gaseous S(OEt)2, name: diethoxosulfur by binary-encounter-Bethe (BEB) theory on G0W0 levels//ωB97X-D3(BJ) (remark: not checked against measurements) => total cross section for ionization by electron impact at 10 eV 0.247 Å², total cross section for ionization by electron impact at 12 eV 0.760 Å², total cross section for ionization by electron impact at 15 eV 2.31 Å², total cross section for ionization by electron impact at 20 eV 6.21 Å², total cross section for ionization by electron impact at 30 eV 12.2 Å², total cross section for ionization by electron impact at 50 eV 17.4 Å²
gaseous V(tBu)Cl3, name: (tert-butyl)trichlorovanadium by binary-encounter-Bethe (BEB) theory on Hartree-Fock orbitals with an ωB97M-V threshold (remark: not checked against measurements) => total cross section for ionization by electron impact at 10 eV 0.105 Å², total cross section for ionization by electron impact at 12 eV 0.338 Å², total cross section for ionization by electron impact at 15 eV 2.25 Å², total cross section for ionization by electron impact at 20 eV 7.05 Å², total cross section for ionization by electron impact at 30 eV 14.1 Å², total cross section for ionization by electron impact at 50 eV 20.3 Å²
gaseous As(NH2)3, name: triaminoarsine by binary-encounter-Bethe (BEB) theory on G0W0 levels//ωB97X-D3(BJ) (remark: not checked against measurements) => total cross section for ionization by electron impact at 10 eV 0.244 Å², total cross section for ionization by electron impact at 12 eV 0.981 Å², total cross section for ionization by electron impact at 15 eV 2.47 Å², total cross section for ionization by electron impact at 20 eV 5.10 Å², total cross section for ionization by electron impact at 30 eV 8.88 Å², total cross section for ionization by electron impact at 50 eV 12.0 Å²
gaseous W(O)Et4, name: tetraethyloxotungsten by binary-encounter-Bethe (BEB) theory on G0W0 levels//ωB97X-D3(BJ) (remark: not checked against measurements) => total cross section for ionization by electron impact at 10 eV 0.353 Å², total cross section for ionization by electron impact at 12 eV 1.37 Å², total cross section for ionization by electron impact at 15 eV 4.90 Å², total cross section for ionization by electron impact at 20 eV 12.4 Å², total cross section for ionization by electron impact at 30 eV 22.9 Å², total cross section for ionization by electron impact at 50 eV 31.0 Å²
gaseous Rh(thd)(CO)2, name: dicarbonyl(2,2,6,6-tetramethyl-3,5-heptanedionato)rhodium by binary-encounter-Bethe (BEB) theory on Hartree-Fock orbitals with an ωB97M-V threshold (remark: not checked against measurements) => total cross section for ionization by electron impact at 10 eV 0.387 Å²
gaseous P(vinyl), name: vinylphosphorus by binary-encounter-Bethe (BEB) theory on G0W0 levels//ωB97X-D3(BJ) (remark: not checked against measurements) => total cross section for ionization by electron impact at 10 eV 0.0742 Å², total cross section for ionization by electron impact at 12 eV 0.751 Å², total cross section for ionization by electron impact at 15 eV 1.97 Å², total cross section for ionization by electron impact at 20 eV 4.05 Å², total cross section for ionization by electron impact at 30 eV 6.89 Å², total cross section for ionization by electron impact at 50 eV 8.86 Å²
gaseous IrS2, name: iridium disulfide by binary-encounter-Bethe (BEB) theory on G0W0 levels//ωB97X-D3(BJ) (remark: not checked against measurements; spin-contaminated) => total cross section for ionization by electron impact at 10 eV 0.288 Å², total cross section for ionization by electron impact at 12 eV 1.38 Å², total cross section for ionization by electron impact at 15 eV 3.69 Å², total cross section for ionization by electron impact at 20 eV 7.02 Å², total cross section for ionization by electron impact at 30 eV 11.1 Å², total cross section for ionization by electron impact at 50 eV 13.8 Å²
gaseous CrH2, name: chromium dihydride by binary-encounter-Bethe (BEB) theory on Hartree-Fock orbitals with an ωB97M-V threshold (remark: not checked against measurements; its ionization threshold is unsure) => total cross section for ionization by electron impact at 10 eV 0.124 Å², total cross section for ionization by electron impact at 12 eV 0.678 Å², total cross section for ionization by electron impact at 15 eV 1.61 Å²